We ran rMS-RPBEl on SrCaCu2As2 (P-3m1) and found that its DOS within ~0.2 eV of E_F is 0.104 states/eV per atom.